With rev-vdW-DF2, we obtain for the reaction CH3OH* → CH3O* + H* on Ir(111) precovered with 3.1 acac per nm² (1.61 nm² cell, acac: acetylacetonate) (remark: this method missed its lab check on clean surfaces' barriers; the layer has a lower arrangement that the search missed; the layer rearranges into a higher form than its reference, and a lower one may exist; the search may have missed a lower arrangement of the layer; it binds differently on the clean surface; the clean surface's cell may differ in width) a ΔE_TS relative to the clean surface (gas-phase reference for both) of 0.47 eV.

Calculations on the elementary step Co(CH₂CHCH₂)(CO)₃* → Co(CH₂CHCH₂)(CO)₂* + CO* over the Si termination of CoSi₂(111) in the presence of preadsorbed hydrogen (8.1 atoms/nm²) (1.49 nm² cell) with optB88-vdW//rev-vdW-DF2 (remark: the same calculation in rev-vdW-DF2 missed its lab check on clean surfaces' barriers; the layer has a lower arrangement that the search missed; it binds differently on the clean surface) yield a ΔE_TS relative to the clean surface (gas-phase reference for both) of -1.05 eV.

Calculations on the reaction Mo(C6H6)2* → Mo(C6H6)* + C6H6* on Si-terminated tetragonal MoSi2(112) precovered with 6.1 Cl per nm² (1.65 nm² cell) with r2SCAN+rVV10//rev-vdW-DF2 (remark: the same calculation in rev-vdW-DF2 missed its lab check on clean surfaces' barriers; the barrier may be too high, as the path starts above the reactants' lowest state; the surface itself rearranges; the layer rearranges into a higher form than its reference, and a lower one may exist; the search may have missed a lower arrangement of the layer; may include a further rebuilding of the surface; the clean surface's value is doubtful; only an estimate, as no saddle converged) yield a ΔE_TS relative to the clean surface (gas-phase reference for both) of -0.14 eV.

Calculations on the elementary step Si₃H₈* → SiH₃SiHSiH₃* + H* on NiSi₂(111) (Si termination) with PF₃ pre-adsorbed at 1.7 per nm² (1.15 nm² cell) with optB88-vdW//rev-vdW-DF2 (remark: the same calculation in rev-vdW-DF2 missed its lab check on clean surfaces' barriers; it binds differently on the clean surface) yield a ΔE_TS relative to the clean surface (gas-phase reference for both) of 0.00 eV.

With rev-vdW-DF2, we obtain for the reaction SiHCl3* → SiCl3* + H* on Ni-terminated δ-Ni2Si(100) (axes b < a < c) precovered with 13.4 Si per nm² (1.05 nm² cell) (remark: this method missed its lab check on clean surfaces' barriers; the surface itself rearranges; it binds differently on the clean surface) a ΔE_TS relative to the clean surface (gas-phase reference for both) of 1.58 eV.

With rev-vdW-DF2, we obtain for the reaction Ti(N(CH3)2)2Cl2* → Ti(CH3NCH2)(N(CH3)2)Cl2* + H* on Al-terminated Al3Ti(110) precovered with 7.1 CH3 per nm² (1.4 nm² cell) (remark: this method missed its lab check on clean surfaces' barriers; the layer has a lower arrangement that the search missed; the program warned about an electronic state; the search may have missed a lower arrangement of the layer; the layer is metastable; it binds differently on the clean surface) a ΔE_TS relative to the clean surface (gas-phase reference for both) of 1.98 eV.

Calculations on the reaction AlH3(N(CH3)3)* → AlH2(N(CH3)3)* + H* on Al-terminated Al3Ta(110) precovered with 7.2 Cl per nm² (1.4 nm² cell) with rev-vdW-DF2 (remark: this method missed its lab check on clean surfaces' barriers; the layer has a lower arrangement that the search missed; the surface itself rearranges; may include a further rebuilding of the surface; the clean surface's value is doubtful) yield a ΔE_TS relative to the clean surface (gas-phase reference for both) of -0.03 eV.

Calculations on CH₃CH₂I(ads) → CH₃CHI(ads) + H(ads) on acetylacetonate-covered Rh(111) (1.9 ligands/nm²) (1.57 nm² cell, acac: acetylacetonate) with RPBE//rev-vdW-DF2 (remark: the clean surface's cell may differ in width; the clean surface's value is doubtful) yield a ΔE_TS relative to the clean surface (gas-phase reference for both) of 0.95 eV.

With optB88-vdW//rev-vdW-DF2, we obtain for the decomposition of CH₃OH* to CH₃O* + H* over Mo(321) in the presence of coadsorbed cyclopentadienyl (Cp) at 2.4 nm⁻² (1.67 nm² cell) (remark: the same calculation in rev-vdW-DF2 missed its lab check on clean surfaces' barriers; the layer has a lower arrangement that the search missed; the clean surface's cell may differ in width) a ΔE_TS relative to the clean surface (gas-phase reference for both) of 0.32 eV.

With rev-vdW-DF2, we obtain for SiH₂I₂* → SiH₂I* + I* over Si-terminated tetragonal WSi₂(112) in the presence of 9.6 CO per nm² (1.24 nm² cell) (remark: this method missed its lab check on clean surfaces' barriers; the layer has a lower arrangement that the search missed; the barrier may be too high, as the path starts above the reactants' lowest state; the surface itself rearranges; counts from the reactant's rearranged layer; the top may be too high, as its layer is in a higher form than the reactant's; the search may have missed a lower arrangement of the layer; may include a further rebuilding of the surface; the layer is metastable; only an estimate, as no saddle converged; it binds differently on the clean surface) a ΔE_TS relative to the clean surface (gas-phase reference for both) of 1.75 eV.

With optB88-vdW//rev-vdW-DF2, we obtain for the reaction Si2H6* → 2 SiH3* on Si-terminated Mo3Si(110) precovered with 3.7 PF3 per nm² (1.35 nm² cell) (remark: the same calculation in rev-vdW-DF2 missed its lab check on clean surfaces' barriers; the layer rearranges into a higher form than its reference, and a lower one may exist; the saddle is mainly another motion than the bond's breaking; the clean surface's value is doubtful) a ΔE_TS relative to the clean surface (gas-phase reference for both) of 0.73 eV.

Calculations on the transfer of one chlorine atom from Al(CH₃)₂Cl* to the surface, leaving Al(CH₃)₂*, on Al/Ir-terminated IrAl(110) at an initial coverage of 3.9 Al* per nm² (1.02 nm² cell) with RPBE//rev-vdW-DF2 (remark: the clean surface's value is doubtful) yield a ΔE_TS relative to the clean surface (gas-phase reference for both) of -0.61 eV.

With optB88-vdW//rev-vdW-DF2, we obtain for SiH₄* dissociation to SiH₃* + H* over Si-precovered, Si-terminated TaSi₂(101̄2) (11.8 adatoms/nm²) (1.53 nm² cell) (remark: the same calculation in rev-vdW-DF2 missed its lab check on clean surfaces' barriers; it binds differently on the clean surface) a ΔE_TS relative to the clean surface (gas-phase reference for both) of 0.83 eV.

Calculations on the reaction Ru(acac)2(CO)2* → Ru(acac)(CO)2* + acac* on Al-terminated RuAl(100) precovered with 22.3 Ru per nm² (1.61 nm² cell, acac: acetylacetonate) with rev-vdW-DF2 (remark: this method missed its lab check on clean surfaces' barriers; the program warned about an electronic state; the search may have missed a lower arrangement of the layer; the clean surface was searched harder than the layer; DFT didn't follow the whole path; it binds differently on the clean surface) yield a ΔE_TS relative to the clean surface (gas-phase reference for both) of -1.08 eV.

Calculations on the dissociation of adsorbed (CH₃)₂NNH₂ into CH₃N(CH₂)NH₂* and H* on Ru(0001) carrying 0.6 p-cymene per nm² (1.59 nm² cell, cymene: p-cymene) with r2SCAN+rVV10//rev-vdW-DF2 (remark: the same calculation in rev-vdW-DF2 missed its lab check on clean surfaces' barriers; the clean surface's cell may differ in width) yield a ΔE_TS relative to the clean surface (gas-phase reference for both) of 0.40 eV.

With r2SCAN+rVV10//rev-vdW-DF2, we obtain for the Ni(CO)₄* → Ni(CO)₃* + CO* step on a mixed Al/Ni-terminated NiAl(110) slab carrying 3.2 co-adsorbed CH₃ per nm² (0.94 nm² cell) (remark: the same calculation in rev-vdW-DF2 missed its lab check on clean surfaces' barriers; the clean surface was searched harder than the layer; the clean surface's value is doubtful) a ΔE_TS relative to the clean surface (gas-phase reference for both) of -0.03 eV.